Computed values

Q: What does PBEsol give for MnPtNi<sub>4</sub> [P2/m]?
A: The density of states within about 0.4 eV of the Fermi level is 1.215 states/eV per atom, the spin polarisation near the Fermi level is -20.33 % and the largest spin moment on one atom is 3.250 μB.

Task: estimate the vdW-DF-C09 result for Y<sub>2</sub>ZnNi<sub>3</sub> [R-3m].
Answer: density of states within about 0.2 eV of the Fermi level 0.695 states/eV per atom

Q: What does PBEsol+DMFT give for SrNi<sub>2</sub>As<sub>2</sub> [I4/mmm]?
A: The largest lasting moment of a d shell in the paramagnet is 0.078 μB, the largest instantaneous moment of a d shell is 0.990 μB and the mass enhancement of the quasiparticles is 1.271.

Task: estimate the SOGGA result for TaTiGe<sub>2</sub>Si<sub>2</sub> [C2/m].
Answer: formation energy -0.47 eV/atom

Q: What does r2SCAN give for LaY3P4 [Pm-3m]?
A: The volume is 24.2 Å³/atom.

Q: What does PBEsol give for VCo<sub>3</sub>Si<sub>4</sub> [R3]?
A: The elastic constant C33 is 324.4 GPa, the elastic constant C44 is 94.70 GPa, the Poisson's ratio (Hill average) is 0.304, the longitudinal speed of sound in a polycrystal is 7.300 km/s, the transverse speed of sound in a polycrystal is 3.874 km/s and the elastic Debye temperature is 575.1 K.

Task: estimate the r2SCAN result for GeSiO<sub>4</sub> [Cmmm].
Answer: density 5.346 g/cm³, mean distance to the nearest neighbour 1.803 Å, lattice constant a 6.045 Å, lattice constant b 6.111 Å, lattice constant c 2.770 Å and mean distance from the Ge site to its 6 nearest neighbours 1.873 Å

Task: estimate the HSE06 result for SnGeSi [P-3m1] (+3.6% shear strain between [11-20] and [1-100]) (remark: without LO-TO splitting).
Answer: highest zone-center phonon frequency 436 cm-1